Computed values

| Crystal | Symmetry | System | Functional | Surface energy [J/m²] |
|---|---|---|---|---|
| Cu2GeSe3(100) surface | Cmc21 | slab thickness = 5.8 Å | r2SCAN | 0.27 |